First-principles data

| compound | space group | functional | result | measured |
|---|---|---|---|---|
| BeCdSn2P4 | I-4 | DFT (r2SCAN) | phononic thermal conductivity κph parallel to the crystallographic a axis at 300 K from the BTE at the r2SCAN level 18.64 W m⁻¹ K⁻¹; lattice thermal conductivity along the b axis at 300 K (BTE, r2SCAN) 18.64 W m⁻¹ K⁻¹; κph ∥ c (300 K, BTE, r2SCAN) 17.21 W m⁻¹ K⁻¹; phonon mean free path at 50% cumulative lattice thermal conductivity at 300 K (BTE, r2SCAN) 394.0 nm; isotope-pure κph at T = 300 K, averaged over directions (BTE, r2SCAN) 19.52 W m⁻¹ K⁻¹; Γ_4ph/Γ_total of heat-carrying phonons at 300 K (r2SCAN, BTE) 7.8 % | - |
| ScInS3 | Cmc21 | DFT (r2SCAN) | static dielectric constant 12 | - |
| cubic spinel ZnGa2O4 | - | r2SCAN with the gap of HSE06, with independent particles | film extinction coefficient at 193 nm 0.26; optical constant n of the film at a wavelength of 193 nm 2.11 | - |
| KNd2NbO6 | C2/m | DFT (r2SCAN) | incompressibility 109 GPa | - |
| Ba3SnBr2 | Immm | r2SCAN+rVV10 | shear elastic modulus 11 GPa; modulus of elasticity in tension 28 GPa | - |
| AuSn3Se2 | P-3m1 | r2SCAN+rVV10 | net magnetization 0.0 μ_B/atom | - |
| K3Pd2O4 | Cmcm | r2SCAN, with independent particles | film extinction coefficient at 193 nm 1.25; optical constant n of the film at a wavelength of 193 nm 1.43; thickness for OD 3 at 193 nm 87 nm | - |
| δ-Pd2Al3 | P-3m1 | DFT (r2SCAN) | density 6.14 g/cc; decomposition energy ΔEd (compound minus competing phases) -43 meV atom⁻¹; atomisation energy per atom 4.60 eV atom⁻¹; density of states at the Fermi level 0.22 per eV per atom | density 6.132 g/cm³ (X-ray) |